ordered Ge$_{1.5}$Si$_{1.5}$N$_{4}$ in Pm, at a pressure of 4 GPa; revPBE; calculated band-gap energy: 3.6 eV